Simulation summary

rVV10 gives Zr2MoSe3Te3 in P3m1 a formation enthalpy of -0.78 eV/atom. DFT (r2SCAN) predicts that Ru2NiAl3 in P4/mmm has an atomic volume of 12.8 Å³ per atom.